DFT results

[HSE06 on r2SCAN geometries] amorphous InGaO_x (In/Ga = 1/5), H atom (neighbours Ga at 1.55 Å (which has 4 O), Ga at 2.04 Å (4 O); nearest O at 2.47 and 2.53 Å) at an O vacancy holding one H (charge -1; as H on metal; the missing O was bonded to 3 Ga; nearest metals Ga at 2.1 Å, Ga at 2.2 Å, Ga at 2.3 Å, Ga at 3.1 Å and Ga at 3.7 Å) (remark: such values missed their lab check, which had only other elements; a learned potential made the glass; metals trap two of the electrons, and in HSE06 such forms are almost never as stable as charge +1; includes a lasting rearrangement of the glass): C_Q(²H) = 0.097 MHz, quadrupolar asymmetry = 0.05
[optB88-vdW on rev-vdW-DF2 geometries] clean Cu(111), ordered monolayer of the carboxylic acid C5H10O2 (R-COOH → RCOO* + ½ H2, R = butyl), 4.55 molecules per nm², 1 per cell (remark: not checked against measurements): energy change per molecule on reaction of the gas with the uncoated surface (negative if energy is released) = -1.13 eV
[RPBE on r2SCAN geometries] Al3Sc intermetallic (Pm-3m), vacancy-mediated migration of Fe, on Al's site, paired with a vacancy of Al (remark: not checked against measurements): solute–vacancy binding energy (positive = attractive) = -0.07 eV
[HSE06-D3(BJ)//r2SCAN+rVV10 with a CCSD(T) cluster correction] (2×1) Si(100) with one fluorine atom chemisorbed on each atom of the surface dimers, etch step (*O)2(*SiF)SiF + HF(g) → (*O)2SiF2 + *SiHF (HF breaking the Si-Si dimer bond; O inserted in two of its back bonds), 1.18 nm² cell (remark: r2SCAN+rVV10 missed its lab check on barriers): activation barrier relative to the adsorbed reactants = 1.96 eV, E(TS) − E(separated reactants) = 1.73 eV, reverse barrier height = 3.80 eV, overall energy barrier (largest rise from any state to a later one) = 1.96 eV
[ωB97X-D3(BJ)] gaseous [(GaH3)2]⁻, doublet, rearranged, anion of: gallium trihydride dimer: ZPE = 1.042 eV, smallest harmonic wavenumber = 122 1/cm, highest normal-mode frequency (harmonic) = 1870 1/cm
[r2SCAN-D4//ωB97X-D3(BJ)] the gas-phase reaction MoH2Cp2 + Si(OH)4 → MoH2(OSi(OH)3)Cp + CpH, second reactant: a molecular model of a silanol, in a model with no Si-H; surface modeled: silica (remark: not checked against measurements; the saddle lies below the separated products; part of the path wasn't followed, so the barrier may be higher): singlet TS enthalpy relative to isolated reactants (T = 298 K) = 121.1 kJ/mol
[optB88-vdW//r2SCAN+rVV10] amorphous Al2O3 with 7.2 OH/nm², reaction C2H3O2* + H* → AcOH at a full inhibitor layer of acetic acid (bound by AcOH + OH* → C2H3O2* + H2O; 5.4 per nm²), 1.11 nm² cell (remark: r2SCAN+rVV10 missed its lab check on layers' densities and losses; one patch of a glass that a learned potential made; the slab has a lower form): reaction energy with products adsorbed = 1.26 eV
[ωB97M-V/SMD//B3LYP-D4] Si-Ge bond breaking by F⁻(aq) in SiGe modeled as a SiH(SiH3)2-GeH3 cluster, 3 further explicit waters, etchant at 1 mol/L, associative path (remark: this method missed its lab check; ωB97M-V's barriers for Ge and SiGe are far above those from measured etch rates): Gibbs free energy barrier at 25 °C (largest rise from the reactants or any preceding minimum) = 93.1 kJ/mol, decadic logarithm of the Eyring–Polanyi rate per bond in s⁻¹ at 25 °C with etchant at 1 mol dm⁻³ = -3.5, log k2 (Eyring, per bond, k2 in M⁻¹ s⁻¹, 25 °C, infinite dilution) = -3.5
[r2SCAN-D4//ωB97X-D3(BJ)] gas-phase dissociative ionization e⁻ + AlMe2(OH2) → AlMe2⁺ + H2O + 2 e⁻ (remark: not checked against measurements): thermodynamic threshold energy at 0 K = 6.82 eV
[B2GP-PLYP-D3(BJ)//ωB97X-D3(BJ)] gaseous Sn(SH), name: (sulfanyl)tin (remark: not checked against measurements): first vertical ionization energy = 7.00 eV, adiabatic ionisation energy = 6.98 eV, EA_v = 0.94 eV, adiabatic electron affinity (AEA) = 1.10 eV, anion vertical detachment energy = 1.15 eV
[B3LYP-D4/C-PCM] the second intermediate in the aqueous cleavage of the Si-N bond of SiCl(OH)2-NHSiH3 (a cluster model of nitride with leftover Cl) by H3PO4, 3 further explicit waters, etchant at 1 mol/L, associative path; at this point: adduct: Si(central)–N(leaving) bond length = 1.959 Å
[r2SCAN+rVV10] amorphous Ta2O5 with 4.7 OH per nm², carrying the product of O-H* + Ru(dmbd)(CO)3 → O-Ru(CO)3(dmbd·H)*, reaction Ru(CO)3(dmbd·H)* + H2 → RuH(CO)3(dmbd·H)* + H* (with that H on an atom that held the fragment), 1.27 nm² cell (remark: not checked against measurements; a product has no bond to the surface, and might desorb; one patch of a glass that a learned potential made; other bonds change too; the precursor's own reaction is doubtful; the slab has a lower form): reaction energy before product desorption, relative to the separated reactants = -0.10 eV
[DFT-PBEsol] rutile cell of 8 TiO2 formula units in which 1 Ga and 1 V occupy Ti sites, lowest arrangement found, stress-free, space group P1, the ideal rutile cell's axes a ≤ b (remark: not checked against measurements; the cell is polar, so this may be a frozen ferroelectric's response; undoped rutile TiO2 comes out much too soft; includes local shifts around the defects): polarization estimated from nominal ionic charges = 13.9 μC cm⁻²
[DFT (LDA)] wurtzite AlN with B on 4.17% of the cation sites and Lu on 4.17% of the cation sites, stress-free, one quasi-random Al44B2Lu2N48 cell (remark: the same calculation in r2SCAN+rVV10 missed its lab check): kt² = 8.0 %
[transition-state theory on optB88-vdW//r2SCAN+rVV10] clean Ru(0001), (benzene)(1,3-cyclohexadiene)ruthenium adsorbed on a full inhibitor layer of (dimethylamino)trimethylsilane (bound by SiMe3(NMe2) → SiC5H14N* + ½ H2; 1.9 per nm²), 1.57 nm² cell, gas at 10 Pa (remark: not checked against measurements; with estimated vibrations): log10 of the equilibrium site occupancy (fraction of sites) by the intact molecule at 250 °C, neglecting reactions = -7.4
[LAK with a full core hole on r2SCAN geometries] a-InGaZnO (In:Ga:Zn = 2:1:1), O atom (neighbours Zn at 1.93 Å (which has 4 O), Zn at 1.95 Å (4 O), In at 2.14 Å (6 O), Ga at 2.16 Å (5 O); 3.12 Å from the defect) at an O vacancy (charge 0; the missing O was bonded to 1 Ga and 2 Zn; nearest metals Ga at 1.6 Å, Zn at 1.6 Å, Zn at 2.8 Å, Zn at 3.0 Å and Zn at 3.3 Å), 1 eV broadening, energy scale calibrated to ZnO's measured peak (remark: such values missed their lab check; a learned potential made the glass): O K-edge onset energy (σ = 0.25 Mb) = 532.01 eV, O K-edge XAS centroid (528–548 eV) = 538.51 eV, O K-edge NEXAFS peak position (1st of 5) = 533.3 eV, O K-edge XAS peak position (peak 2 of 5) = 535.1 eV, photon energy at the 3rd of 5 O K-edge absorption maxima = 537.9 eV, 4th peak energy in O K-XANES (of 5 peaks) = 539.5 eV
[DFT-r2SCAN] zinc indium gallium oxide (ZnInGaO4) (R3m), point defect Ce_In: Q_Bader(Ce), q = +1 = 2.40 e
[ωB97M-V//ωB97X-D3(BJ)] reaction HfCl4(PH3)⁺(g) → HfCl4⁺(g) + PH3(g) (remark: not checked against measurements): D(0 K) = 2.07 eV
[ωB97X-D3(BJ)] gaseous HfCl2(NH2)⁻, singlet, anion of: amidodichlorohafnium: distance from the hafnium centre to a ligand chlorine atom = 2.410 Å, distance between Hf and N = 2.043 Å, bond angle ∠(Cl–Hf–Cl) = 125 °, bond angle ∠(Cl–Hf–N) = 118 °
[r2SCAN-D4//ωB97X-D3(BJ)] gas-phase dissociative ionization e⁻ + MoCpCl(CO)2 → MoCpCl(CO)⁺ + CO + 2 e⁻ (remark: not checked against measurements; a ground state's spin is unsure): thermodynamic threshold energy at 0 K = 8.69 eV
[DFT-r2SCAN] Ru on W's site in amorphous WSi2, mean over sites (remark: not checked against measurements; a learned potential made the glass; sites were chosen for an easy hop of the host's atom): binding energy with an adjacent tungsten vacancy, positive when binding is favorable = 0.20 eV, barrier to jump into a neighbouring W vacancy = 2.20 eV, ΔQ relative to W self-diffusion (ΔEm − Eb, vacancy mechanism, Eb > 0 for attraction) = -0.54 eV
[scalar-relativistic PBE0] pair of neutral F and Zr atoms in vacuum, lowest electronic state found, head-on collision, by centre-of-mass energy (remark: not checked against measurements): minimum internuclear distance at a collision energy of 1000 eV = 0.4493 Å, minimum internuclear distance at a collision energy of 3000 eV = 0.2937 Å
[RPBE on rescaled r2SCAN geometries] Pt (Fm-3m), brittle cleavage parallel to the (111) crystallographic plane, cut between atomic planes 2.27 Å apart (remark: not checked against measurements): relaxed cleavage energy (sum over both faces, 1×1 cell) = 2.55 J m⁻², rigid W_sep (both faces together, unrelaxed) = 2.56 J m⁻², critical stress σc for rigid cleavage, estimated at the r²SCAN peak-stress opening = 23.0 GPa
[LC-ωPBE-D3(BJ)/SMD//B3LYP-D4 with no outer waters] aqueous conversion of [Cu(HSO4)(H2O)3] (distorted seesaw, singlet, ligand bound by 1 sulfuryl O, protonated at sulfuryl O) to [Cu(HSO4)(H2O)2] (T-shaped, singlet, ligand bound by 1 sulfuryl O, protonated at sulfuryl O), balanced by liquid water; ligand, in any protonation state: sulfate (remark: not checked against measurements): standard Gibbs energy change (ΔG°, 25 °C) = -4.7 kJ/mol
[r2SCAN-D4//ωB97X-D3(BJ)] gas-phase ion-pair formation e⁻ + SiI(OMe) → SiI⁺ + OCH3⁻ + e⁻ (remark: not checked against measurements): thermodynamic threshold energy at 0 K = 10.37 eV
[DFT-HSE06] low quartz (SiO2), point defect C_Si: lowest value of q among the stable charge states = -2 e
[ωB97M-V/SMD//B3LYP-D4] second transition state in the aqueous cleavage of the Si-O bond of Si(CH3)(OH)2-OSiH3 (a cluster model of a low-k organosilicate) by HCl, 3 further explicit waters, etchant at 1 mol/L, its parts already together, associative path; at this point: Si-O breaks: WBI of the Si–O bond to the leaving group = 0.21, IAO-derived charge of the silicon center = 1.66 e, IAO charge q(O) of the leaving atom = -0.88 e
[CCSD(T)//ωB97X-D3(BJ)] Al(CH3)3 + H2O2 → Al(CH3)2(OOH) + CH4 (gas-phase protonolysis) (remark: the same calculation in ωB97M-V missed its lab check on activation energies): singlet TS enthalpy relative to isolated reactants (T = 298 K) = -7.0 kJ/mol
[DFT-HSE06] missing O atom near the interface of amorphous Al2O3 with amorphous InGa3Zn2O8, 3.0 Å into the amorphous Al2O3 from interface 1, at a site bonded to 3 Al (remark: one site in one model): net spin moment of the cell at charge +1 = 1 Bohr magnetons, smallest Al-Al interatomic distance across the vacant site (charge state +1) = 3.11 Å, largest Hirshfeld-projected spin on any one atom, an Al atom, charge state +1 = 0.36 Bohr magnetons
[rev-vdW-DF2] RuCl2(CO)3_ads → RuCl2(CO)2_ads + CO_ads step on the Ru/Si-terminated surface of CsCl-type RuSi(110): Ru-C bond length in the transition state (breaking bond) = 2.57 Å, imaginary frequency of the transition state (magnitude, rigid slab) = 59 1/cm, transition-state net Bader charge of the adsorbate = -0.85 e, ZPE correction to the forward barrier = 0.01 eV
[DFT-r2SCAN] Al3Nb (I4/mmm), Al on Nb's site paired with one Nb vacancy, D022 structure (remark: this method missed its lab check on diffusion in compounds): E_f,eff (300 °C, stoichiometric composition) = 4.61 eV
[r2SCAN+rVV10] rock salt AlN with Zn on 25% of the cation sites and V on 12.5% of the cation sites, stress-free, one quasi-random Al30Zn12V6N48 cell (remark: this method missed its lab check): relative energy with respect to the wurtzite phase = 333.3 meV per formula unit